| compound | space group | method | result |
|---|---|---|---|
| V5Zn2Ga2 | C2/m, no. 12 | DFT (r2SCAN) | volume per atom 14.1 Å³/atom |
| K3V2MoO8 | P-3m1, no. 164 | r2SCAN+U | E_hull 0.0 meV atom⁻¹; ρ 3.48 g cm⁻³ |
| Cs2RbLuF6 | Fm-3m, no. 225 | DFT (r2SCAN) | volume per atom 21.9 Å³/atom |
| La8AgZn2 | C2/m, no. 12 | DFT (r2SCAN) | main component V_zz of the EFG tensor at Ag -2.34 ×10²¹ V/m²; EFG asymmetry parameter η at the Ag site 0.33; main component V_zz of the EFG tensor at Zn -2.91 ×10²¹ V/m²; EFG asymmetry parameter η at the Zn site 0.26; Zn quadrupolar coupling magnitude 8.60 MHz; max. NQR freq. (Zn) 2.54 MHz |
| K4PdO4 | I4/m, no. 87 | hybrid DFT (HSE06) | calculated spin-resolved band gap (one channel) 4.73 eV |
| Ca2Ir2Ga3Sn | Cm | DFT (r2SCAN) | real permittivity ε′ at 633 nm -5.3; imaginary part of the dielectric constant at a wavelength of 633 nm 13 |
| Ta5NbMo6 | Immm, no. 71 | DFT (r2SCAN) | resistivity–mean free path product along the worst axis 8.22 ×10⁻¹⁶ Ω m² |
| Sc3RhAg | Cmcm | DFT (r2SCAN) | main component V_zz of the EFG tensor at Rh -0.92 ×10²¹ V/m²; EFG asymmetry parameter η at the Rh site 0.00; main component V_zz of the EFG tensor at Ag -2.63 ×10²¹ V/m²; EFG asymmetry parameter η at the Ag site 0.00 |
| BaPdPtSb2 | I4/mmm, no. 139 | r2SCAN+rVV10 | G-modulus 36.2 GPa; elastic modulus (E) 95.6 GPa; Poisson's coefficient ν 0.32; ρ 9.32 g cm⁻³; bulk modulus (K) 88.4 GPa; A_U 0.11 |
| TiNbMo2 | P4/mmm | DFT (r2SCAN) | ΔH_f -0.07 eV per atom |
| La3Cu2Sn4 | C2/m, no. 12 | DFT (r2SCAN) | 5d orbital population per La atom (occupied states) 2.2; La 5d-band center vs. E_F (occupied states) -2.14 eV; 4f orbital population per La atom (occupied states) 0.1; La 4f-band center vs. E_F (occupied states) -1.62 eV; 3d orbital population per Cu atom (occupied states) 9.7; Cu 3d-band center vs. E_F (occupied states) -3.16 eV |
| Cu2Zn3 | Imma | DFT (r2SCAN) | unscreened Drude plasma energy 7.40 eV; smallest eigenvalue of the unscreened plasma frequency tensor 6.37 eV; lowest plasmon energy 12.67 eV; −ε_1/ε_2 at 633 nm 1.9; total solar absorptance of an opaque surface 21 %; visible light transmission (VLT) through a 10 nm film 30 % |